Simulation summary

- intermetallic Zr3Cu4Sn6 [No. 139]: r²SCAN states at the Fermi level per eV per atom of its element (Zr 4d) 0.65, states at the Fermi level per eV per atom of its element (Cu 3d) 0.057, states at the Fermi level per eV per atom of its element (Sn 5s) 0.016, states at the Fermi level per eV per atom of its element (Sn 5p) 0.15
- palladium indium silicide Pd7InSi2 [No. 139]: r²SCAN states at the Fermi level per eV per atom of its element (Pd 4d) 0.17, states at the Fermi level per eV per atom of its element (In 5s) 0.076, states at the Fermi level per eV per atom of its element (In 5p) 0.34, states at the Fermi level per eV per atom of its element (Si 3p) 0.35
- titanium manganese antimonide Ti5MnSb2 [No. 140]: r²SCAN states at the Fermi level per eV per atom of its element (Ti 3d) 1.19, states at the Fermi level per eV per atom of its element (Mn 3d) 0.59, states at the Fermi level per eV per atom of its element (Sb 5s) 0.010, states at the Fermi level per eV per atom of its element (Sb 5p) 0.086
- La4GeSbS2 [No. 10]: r²SCAN+rVV10 states at the Fermi level per eV per atom of its element (La 5d) 0.42, states at the Fermi level per eV per atom of its element (La 4f) 0.067, states at the Fermi level per eV per atom of its element (Ge 4s) 0.001, states at the Fermi level per eV per atom of its element (Ge 4p) 0.15, states at the Fermi level per eV per atom of its element (Sb 5s) 0.001, states at the Fermi level per eV per atom of its element (Sb 5p) 0.087
- intermetallic MgNi6Zn6 [No. 71]: r²SCAN states at the Fermi level per eV per atom of its element (Ni 3d) 0.67, states at the Fermi level per eV per atom of its element (Zn 3d) 0.012
- B13N2 [R-3m]: r²SCAN states at the Fermi level per eV per atom of its element (B 2p) 0.022, states at the Fermi level per eV per atom of its element (N 2p) 0.007
- CoRu3Ir12 [P4/mmm]: r²SCAN states at the Fermi level per eV per atom of its element (Co 3d) 0.83, states at the Fermi level per eV per atom of its element (Ru 4d) 1.01, states at the Fermi level per eV per atom of its element (Ir 5d) 0.69
- intermetallic Ba2Pd3Al9 [No. 15]: r²SCAN states at the Fermi level per eV per atom of its element (Ba 5d) 0.44, states at the Fermi level per eV per atom of its element (Pd 4d) 0.084, states at the Fermi level per eV per atom of its element (Al 3p) 0.18
- yttrium scandium telluride Y2ScTe3 [No. 71]: r²SCAN+rVV10 states at the Fermi level per eV per atom of its element (Y 4d) 0.91, states at the Fermi level per eV per atom of its element (Sc 3d) 1.22, states at the Fermi level per eV per atom of its element (Te 5s) 0.009, states at the Fermi level per eV per atom of its element (Te 5p) 0.074
- intermetallic Sc4AgGaAl2 [No. 166]: r²SCAN states at the Fermi level per eV per atom of its element (Sc 3d) 1.06, states at the Fermi level per eV per atom of its element (Ag 4d) 0.20, states at the Fermi level per eV per atom of its element (Ga 4s) 0.020, states at the Fermi level per eV per atom of its element (Ga 4p) 0.28, states at the Fermi level per eV per atom of its element (Al 3p) 0.27
- cobalt copper phosphide Co6CuP4 [No. 187]: r²SCAN states at the Fermi level per eV per atom of its element (Co 3d) 0.30, states at the Fermi level per eV per atom of its element (Cu 3d) 0.060, states at the Fermi level per eV per atom of its element (P 3p) 0.091
- Ni7Al3 [C2/m]: r²SCAN states at the Fermi level per eV per atom of its element (Ni 3d) 0.66, states at the Fermi level per eV per atom of its element (Al 3p) 0.17